r2SCAN run on wurtzite gallium(III) nitride [P63mc, #186], magnesium incorporated on the gallium sublattice complexed with beryllium at an interstitial site, charge +1, atom: Be with 3 N at 1.66 to 1.71 Å, 1 Mg at 2.26 Å and 4 Ga at 2.26 to 2.60 Å, part of the defect finished: net Bader charge on Be in the ground state = 1.67 e
HSE06+D3(BJ)//r2SCAN+rVV10 run on a 4-atom Ta cluster on bare rutile TiO2(110), unreacted with the surface (remark: the same calculation in r2SCAN+rVV10 missed its lab check; rests on an intact structure that is metastable against reacting with the surface; the program warned about an electronic state; depends on the slab's thickness) finished: E(heaped or upright) − E(flat-lying) = 2.28 eV
r2SCAN on r2SCAN+rVV10 geometries run on clean In2O3(111) (bixbyite, space group Ia-3), surface In atom (bonded to 5 O, and to Cl of the adsorbate; 0.9 Å below the adsorbate-free surface's top heavy atom) beside intact adsorbed HfCl4, adsorbed at an areal density of 0.56/nm² (remark: partly dissociated, with a bond stretched by over 18%; at best metastable, as a reacted form is lower) finished: net Bader charge of the indium atom in the ground state = 1.90 e, final-state Bader charge of In, including the core-hole charge = 2.33 e
r2SCAN ΔSCF on r2SCAN+rVV10 geometries run on bare (1-102) surface of α-Al2O3, surface Al atom (bonded to 5 O, and to O of the adsorbate; 0.2 Å below the adsorbate-free surface's top heavy atom; Al-O 1.78 to 2.03 Å, Al-adsorbate O 1.81 Å) beside reacted acetylacetone (enol) (split into C5H7O2 (on Al) and H (on O)), adsorbed at an areal density of 0.82/nm² (remark: other products may be lower) finished: Al 2p3/2 core-level shift with respect to the substrate line = 0.31 eV, Al 2p3/2 core-level shift excluding final-state screening, relative to the same line of the substrate = 0.14 eV, final-state relaxation term in BE(Al 2p3/2) − BE(substrate Al 2p3/2) = 0.17 eV
HSE06 on r2SCAN geometries run on In-Zn-O in the amorphous phase (In:Zn at. ratio 1:1), In atom (neighbours O at 2.07, 2.11, 2.17 and 2.22 Å; H at 1.88 Å; nearest metal Zn at 3.01 Å; 1.88 Å from the defect) at interstitial H (charge -1; as H on metal; nearest metals In at 1.9 Å, Zn at 2.0 Å, In at 2.2 Å, In at 3.0 Å and In at 3.4 Å) (remark: such values missed their lab check, which had only other elements; a learned potential made the glass; usually not the lowest form at this charge; includes a lasting rearrangement of the glass) finished: ¹¹⁵In nuclear quadrupole coupling constant (C_Q) = 256 MHz, asymmetry parameter of the nuclear quadrupole interaction = 0.45
harmonic transition-state theory on r2SCAN+rVV10//rev-vdW-DF2 run on the reaction AlFI2* → AlFI* + I* on Al-terminated D023-ZrAl3(110) (remark: the same calculation in rev-vdW-DF2 missed its lab check on barriers) finished: decadic logarithm of the forward rate coefficient in s⁻¹ at 200 °C = 11.3, decadic logarithm of the forward rate coefficient in s⁻¹ at 300 °C = 11.5, decadic logarithm of the forward rate coefficient in s⁻¹ at 400 °C = 11.6, log10 kb (s⁻¹ per site, unit coverages) at 300 °C = 11.7, reactive sticking coefficient at 300 °C (log10) = 0.0
r2SCAN+rVV10 run on polar orthorhombic (Pca21) Hf0.5Zr0.5O2 with Ga on 3.12% of the cation sites, Sc on 3.12% of the cation sites and compensating vacancies on 1.56% of the O sites, stress-free, one quasi-random Hf15Zr15GaScO63 cell, single domain, axis 1 the long one and 3 along the polarization as counted from fluorite finished: e33^clamped-ion = 0.60 C m⁻², internal-strain part of the piezoelectric stress constant e33 = -1.89 C m⁻², clamped-ion elastic constant C33 = 439 GPa
r2SCAN+rVV10 run on SiF4/Si0.5Ge0.5(100) with OH bonded to the dimer Si and H bonded to the dimer Ge, alternating from side to side along the row, coverage 0.82 × 10¹⁴ cm⁻², molecular state (remark: not checked against measurements; one random arrangement of the alloy) finished: Ead (negative values indicate attraction to the surface) = -0.46 eV
r2SCAN run on Ta2AlC [P63/mmc], Li migration by the interstitial mechanism finished: μ(Li) in the lowest-energy state = 0 μ_B, relaxation volume in the lowest-energy state = 7.0 Å³, minimum Li-Al distance in the ground state = 2.18 angstrom, minimum Li-Ta distance in the ground state = 2.81 angstrom
rev-vdW-DF2 run on elementary step Si2Cl6* → SiCl2SiCl3* + Cl* on Mo3Si(110) (Si termination) with PF3 pre-adsorbed at 3.0 per nm², 1.35 nm² surface supercell (remark: the layer rearranges into a higher form than its reference, and a lower one may exist) finished: length of the breaking Si-Cl bond in the transition state = 2.37 angstrom, TS imaginary mode frequency with a frozen slab (absolute value) = 17 cm⁻¹, q_ads(TS), net Bader charge = -0.59 e, E_ZPE(TS) − E_ZPE(IS) = -0.03 eV
r2SCAN+rVV10 run on clean Si(111)-2×2 with adatoms, band of the antisymmetric deformation of GeH3 bonded to Si (4 modes per cell) at the reacting site after the step Ge2H6(g) → GeH3* + GeH3* (at an adatom and the nearest rest atom (bare Si and bare Si)), 1.5 nm² supercell (remark: not checked against measurements; the product may have lower forms) finished: out-of-plane IR intensity per cell = 0.1 km/mol
r2SCAN run on AuAl2 [Fm-3m], free-standing 0.85 nm thick (110) film, 4 atomic layers, 300 K, current along [001] (remark: not checked against measurements) finished: ballistic-limit G/W (chemical potential shift Δμ = -0.2 eV) = 8.22 G₀/nm, ballistic-limit G/W (chemical potential shift Δμ = -0.1 eV) = 7.38 G₀/nm, ballistic-limit G/W (chemical potential shift Δμ = +0.1 eV) = 7.94 G₀/nm, ballistic-limit G/W (chemical potential shift Δμ = +0.2 eV) = 7.54 G₀/nm